stannite Cu2ZnGeS4 (I-42m), holes by HSE06 + SOC -> Seebeck coefficient at 600 K (doping 1e+18 per cm³) 652 μV/K, Seebeck coefficient at 600 K (doping 1e+19 per cm³) 454 μV/K, Seebeck coefficient at 600 K (doping 1e+20 per cm³) 265 μV/K, Seebeck coefficient at 600 K (doping 1e+21 per cm³) 119 μV/K
ordered Hg0.5Cd0.5O (C2/m, no. 12), electrons by r2SCAN + SOC (remark: The undoped crystal's own electrons and holes change the coefficient by 10 μV/K or more up to 10¹⁸ per cm³ at 900 K, and the second set's often at heavier doping and lower temperature too. Those values hang on the gap, and on giving electrons and holes the same relaxation time. r2SCAN usually makes a gap too narrow. HSE06 gives these bands a gap of 1.97 eV) -> Seebeck coefficient at 600 K (doping 1e+18 per cm³) -467 μV/K, Seebeck coefficient at 600 K (doping 1e+19 per cm³) -272 μV/K, Seebeck coefficient at 600 K (doping 1e+20 per cm³) -106 μV/K
GaAl4Sb5 (Imm2), holes by HSE06 + SOC -> Seebeck coefficient at 600 K (doping 1e+18 per cm³) 521 μV/K, Seebeck coefficient at 600 K (doping 1e+19 per cm³) 326 μV/K, Seebeck coefficient at 600 K (doping 1e+20 per cm³) 150 μV/K, Seebeck coefficient at 600 K (doping 1e+21 per cm³) 52 μV/K
Al2MoO6 (P42/mnm), holes by r2SCAN + SOC (remark: The undoped crystal's own electrons and holes change the coefficient by 10 μV/K or more up to 10¹⁸ per cm³ at 900 K, and the second set's often at heavier doping and lower temperature too. Those values hang on the gap, and on giving electrons and holes the same relaxation time. r2SCAN usually makes a gap too narrow. HSE06 gives these bands a gap of 2.21 eV) -> Seebeck coefficient at 600 K (doping 1e+18 per cm³) 653 μV/K, Seebeck coefficient at 600 K (doping 1e+19 per cm³) 455 μV/K, Seebeck coefficient at 600 K (doping 1e+20 per cm³) 260 μV/K, Seebeck coefficient at 600 K (doping 1e+21 per cm³) 94 μV/K
KSmTe2 (R-3m, no. 166), holes by HSE06 -> Seebeck coefficient at 600 K (doping 1e+18 per cm³) 590 μV/K, Seebeck coefficient at 600 K (doping 1e+19 per cm³) 392 μV/K, Seebeck coefficient at 600 K (doping 1e+20 per cm³) 204 μV/K, Seebeck coefficient at 600 K (doping 1e+21 per cm³) 60 μV/K
BeSe (P42/mnm), holes by r2SCAN + SOC -> Seebeck coefficient at 600 K (doping 1e+18 per cm³) 609 μV/K, Seebeck coefficient at 600 K (doping 1e+19 per cm³) 412 μV/K, Seebeck coefficient at 600 K (doping 1e+20 per cm³) 226 μV/K, Seebeck coefficient at 600 K (doping 1e+21 per cm³) 87 μV/K
Ba2CaSnTe4 (P2/m, no. 10), electrons by HSE06 + SOC -> Seebeck coefficient at 600 K (doping 1e+18 per cm³) -587 μV/K, Seebeck coefficient at 600 K (doping 1e+19 per cm³) -390 μV/K, Seebeck coefficient at 600 K (doping 1e+20 per cm³) -203 μV/K, Seebeck coefficient at 600 K (doping 1e+21 per cm³) -71 μV/K
AgCuGa2Se4 (I-4, no. 82), electrons by HSE06 + SOC -> Seebeck coefficient at 600 K (doping 1e+18 per cm³) -314 μV/K, Seebeck coefficient at 600 K (doping 1e+19 per cm³) -140 μV/K, Seebeck coefficient at 600 K (doping 1e+20 per cm³) -44 μV/K
InTeS (P2_1/c, no. 14), electrons by r2SCAN + SOC (remark: The undoped crystal's own electrons and holes change the coefficient by 10 μV/K or more up to 10¹⁹ per cm³ at 300 K, up to 10²⁰ at 600 K and up to 10²⁰ at 900 K, and the second set's often at heavier doping and lower temperature too. Those values, of which some even have their sign reversed, hang on the gap, and on giving electrons and holes the same relaxation time. r2SCAN usually makes a gap too narrow. HSE06 gives these bands a gap of 0.46 eV) -> Seebeck coefficient at 600 K (doping 1e+18 per cm³) 27 μV/K, Seebeck coefficient at 600 K (doping 1e+19 per cm³) -18 μV/K, Seebeck coefficient at 600 K (doping 1e+20 per cm³) -120 μV/K
palladium(IV) fluoride (Fdd2, no. 43), holes by r2SCAN + SOC (remark: The undoped crystal's own electrons and holes change the coefficient by 10 μV/K or more up to 10¹⁹ per cm³ at 900 K, and the second set's often at heavier doping and lower temperature too. Those values hang on the gap, and on giving electrons and holes the same relaxation time. r2SCAN usually makes a gap too narrow. HSE06 gives these bands a gap of 2.97 eV; The holes are so heavy that they may hop rather than move in bands, which the calculation assumes) -> Seebeck coefficient at 600 K (doping 1e+18 per cm³) 848 μV/K, Seebeck coefficient at 600 K (doping 1e+19 per cm³) 650 μV/K, Seebeck coefficient at 600 K (doping 1e+20 per cm³) 452 μV/K, Seebeck coefficient at 600 K (doping 1e+21 per cm³) 255 μV/K
SrCF (C2/m, no. 12), holes by r2SCAN + SOC (remark: The holes are so heavy that they may hop rather than move in bands, which the calculation assumes) -> Seebeck coefficient at 600 K (doping 1e+18 per cm³) 850 μV/K, Seebeck coefficient at 600 K (doping 1e+19 per cm³) 652 μV/K, Seebeck coefficient at 600 K (doping 1e+20 per cm³) 453 μV/K, Seebeck coefficient at 600 K (doping 1e+21 per cm³) 254 μV/K
Cd3Te2S (P3m1, no. 156), holes by HSE06 + SOC -> Seebeck coefficient at 600 K (doping 1e+18 per cm³) 481 μV/K, Seebeck coefficient at 600 K (doping 1e+19 per cm³) 286 μV/K, Seebeck coefficient at 600 K (doping 1e+20 per cm³) 110 μV/K, Seebeck coefficient at 600 K (doping 1e+21 per cm³) 61 μV/K
hexagonal lanthanum(III) phosphate, holes by r2SCAN + SOC (remark: The holes are so heavy that they may hop rather than move in bands, which the calculation assumes) -> Seebeck coefficient at 600 K (doping 1e+18 per cm³) 790 μV/K, Seebeck coefficient at 600 K (doping 1e+19 per cm³) 592 μV/K, Seebeck coefficient at 600 K (doping 1e+20 per cm³) 394 μV/K, Seebeck coefficient at 600 K (doping 1e+21 per cm³) 199 μV/K
BaSnGeO5 (C2/c), holes by HSE06 + SOC -> Seebeck coefficient at 600 K (doping 1e+18 per cm³) 756 μV/K, Seebeck coefficient at 600 K (doping 1e+19 per cm³) 558 μV/K, Seebeck coefficient at 600 K (doping 1e+20 per cm³) 359 μV/K, Seebeck coefficient at 600 K (doping 1e+21 per cm³) 160 μV/K
K2NaTlF6 (Fm-3m), holes by r2SCAN + SOC (remark: The holes are so heavy that they may hop rather than move in bands, which the calculation assumes) -> Seebeck coefficient at 600 K (doping 1e+18 per cm³) 925 μV/K, Seebeck coefficient at 600 K (doping 1e+19 per cm³) 727 μV/K, Seebeck coefficient at 600 K (doping 1e+20 per cm³) 528 μV/K, Seebeck coefficient at 600 K (doping 1e+21 per cm³) 329 μV/K
KDyS2 (R-3m), holes by HSE06 -> Seebeck coefficient at 600 K (doping 1e+18 per cm³) 651 μV/K, Seebeck coefficient at 600 K (doping 1e+19 per cm³) 453 μV/K, Seebeck coefficient at 600 K (doping 1e+20 per cm³) 259 μV/K, Seebeck coefficient at 600 K (doping 1e+21 per cm³) 97 μV/K
pentacalcium fluoride triphosphate (P6_3/m, no. 176), holes by r2SCAN + SOC (remark: The holes are so heavy that they may hop rather than move in bands, which the calculation assumes) -> Seebeck coefficient at 600 K (doping 1e+18 per cm³) 811 μV/K, Seebeck coefficient at 600 K (doping 1e+19 per cm³) 613 μV/K, Seebeck coefficient at 600 K (doping 1e+20 per cm³) 415 μV/K, Seebeck coefficient at 600 K (doping 1e+21 per cm³) 220 μV/K
Sr6CdSn(BO3)6 (R-3, no. 148), electrons by r2SCAN + SOC -> Seebeck coefficient at 600 K (doping 1e+18 per cm³) -515 μV/K, Seebeck coefficient at 600 K (doping 1e+19 per cm³) -319 μV/K, Seebeck coefficient at 600 K (doping 1e+20 per cm³) -140 μV/K
K2ZrGe2O7 (C2/c, no. 15), holes by HSE06 + SOC -> Seebeck coefficient at 600 K (doping 1e+18 per cm³) 796 μV/K, Seebeck coefficient at 600 K (doping 1e+19 per cm³) 597 μV/K, Seebeck coefficient at 600 K (doping 1e+20 per cm³) 400 μV/K, Seebeck coefficient at 600 K (doping 1e+21 per cm³) 207 μV/K
BaCaMgTe3 (Cmcm, no. 63), electrons by r2SCAN + SOC -> Seebeck coefficient at 600 K (doping 1e+18 per cm³) -486 μV/K, Seebeck coefficient at 600 K (doping 1e+19 per cm³) -291 μV/K, Seebeck coefficient at 600 K (doping 1e+20 per cm³) -120 μV/K
BaSrNF (R3m, no. 160), electrons by r2SCAN + SOC -> Seebeck coefficient at 600 K (doping 1e+18 per cm³) -648 μV/K, Seebeck coefficient at 600 K (doping 1e+19 per cm³) -451 μV/K, Seebeck coefficient at 600 K (doping 1e+20 per cm³) -264 μV/K, Seebeck coefficient at 600 K (doping 1e+21 per cm³) -108 μV/K
NaBeB3O6 (Pna2_1, no. 33), electrons by HSE06 + SOC -> Seebeck coefficient at 600 K (doping 1e+18 per cm³) -522 μV/K, Seebeck coefficient at 600 K (doping 1e+19 per cm³) -325 μV/K, Seebeck coefficient at 600 K (doping 1e+20 per cm³) -143 μV/K
Ba2Zn7F18 (P-1, no. 2), holes by r2SCAN + SOC (remark: The holes are so heavy that they may hop rather than move in bands, which the calculation assumes) -> Seebeck coefficient at 600 K (doping 1e+18 per cm³) 820 μV/K, Seebeck coefficient at 600 K (doping 1e+19 per cm³) 622 μV/K, Seebeck coefficient at 600 K (doping 1e+20 per cm³) 424 μV/K, Seebeck coefficient at 600 K (doping 1e+21 per cm³) 225 μV/K
ordered In0.5Ga1.5O3 (Cm, no. 8), holes by HSE06 + SOC -> Seebeck coefficient at 600 K (doping 1e+18 per cm³) 759 μV/K, Seebeck coefficient at 600 K (doping 1e+19 per cm³) 561 μV/K, Seebeck coefficient at 600 K (doping 1e+20 per cm³) 362 μV/K, Seebeck coefficient at 600 K (doping 1e+21 per cm³) 167 μV/K
CuSiAsS (R3m, no. 160), holes by r2SCAN + SOC (remark: The undoped crystal's own electrons and holes change the coefficient by 10 μV/K or more up to 10¹⁹ per cm³ at 600 K and up to 10²⁰ at 900 K, and the second set's often at heavier doping and lower temperature too. Those values, of which some even have their sign reversed, hang on the gap, and on giving electrons and holes the same relaxation time. r2SCAN usually makes a gap too narrow. HSE06 gives these bands a gap of 0.99 eV) -> Seebeck coefficient at 600 K (doping 1e+18 per cm³) -105 μV/K, Seebeck coefficient at 600 K (doping 1e+19 per cm³) 325 μV/K, Seebeck coefficient at 600 K (doping 1e+20 per cm³) 233 μV/K, Seebeck coefficient at 600 K (doping 1e+21 per cm³) 80 μV/K
calcium scandium oxide (Fd-3m, no. 227), electrons by HSE06 + SOC -> Seebeck coefficient at 600 K (doping 1e+18 per cm³) -623 μV/K, Seebeck coefficient at 600 K (doping 1e+19 per cm³) -425 μV/K, Seebeck coefficient at 600 K (doping 1e+20 per cm³) -234 μV/K, Seebeck coefficient at 600 K (doping 1e+21 per cm³) -81 μV/K
Ca3ZnON2 (P4/mmm, no. 123), electrons by HSE06 + SOC -> Seebeck coefficient at 600 K (doping 1e+18 per cm³) -675 μV/K, Seebeck coefficient at 600 K (doping 1e+19 per cm³) -477 μV/K, Seebeck coefficient at 600 K (doping 1e+20 per cm³) -281 μV/K, Seebeck coefficient at 600 K (doping 1e+21 per cm³) -101 μV/K
lithium tetrathiophosphate (Pmn2_1, no. 31), electrons by r2SCAN + SOC -> Seebeck coefficient at 600 K (doping 1e+18 per cm³) -686 μV/K, Seebeck coefficient at 600 K (doping 1e+19 per cm³) -488 μV/K, Seebeck coefficient at 600 K (doping 1e+20 per cm³) -293 μV/K, Seebeck coefficient at 600 K (doping 1e+21 per cm³) -111 μV/K
Zr2Ni2GaBi (I-42d), electrons by r2SCAN + SOC (remark: The undoped crystal's own electrons and holes change the coefficient by 10 μV/K or more up to 10¹⁸ per cm³ at 600 K and up to 10¹⁹ at 900 K, and the second set's often at heavier doping and lower temperature too. Those values hang on the gap, and on giving electrons and holes the same relaxation time. HSE06 gives these bands a gap of 0.60 eV) -> Seebeck coefficient at 600 K (doping 1e+18 per cm³) -486 μV/K, Seebeck coefficient at 600 K (doping 1e+19 per cm³) -456 μV/K, Seebeck coefficient at 600 K (doping 1e+20 per cm³) -265 μV/K, Seebeck coefficient at 600 K (doping 1e+21 per cm³) -99 μV/K
YNbPt2Sn2 (Pmn2_1, no. 31), electrons by HSE06 + SOC -> Seebeck coefficient at 600 K (doping 1e+18 per cm³) -634 μV/K, Seebeck coefficient at 600 K (doping 1e+19 per cm³) -437 μV/K, Seebeck coefficient at 600 K (doping 1e+20 per cm³) -248 μV/K, Seebeck coefficient at 600 K (doping 1e+21 per cm³) -103 μV/K
KNaO (P4/nmm), holes by r2SCAN + SOC -> Seebeck coefficient at 600 K (doping 1e+18 per cm³) 866 μV/K, Seebeck coefficient at 600 K (doping 1e+19 per cm³) 668 μV/K, Seebeck coefficient at 600 K (doping 1e+20 per cm³) 470 μV/K, Seebeck coefficient at 600 K (doping 1e+21 per cm³) 280 μV/K
YWN3 (P2_1/m, no. 11), holes by HSE06 + SOC -> Seebeck coefficient at 600 K (doping 1e+18 per cm³) 715 μV/K, Seebeck coefficient at 600 K (doping 1e+19 per cm³) 517 μV/K, Seebeck coefficient at 600 K (doping 1e+20 per cm³) 322 μV/K, Seebeck coefficient at 600 K (doping 1e+21 per cm³) 141 μV/K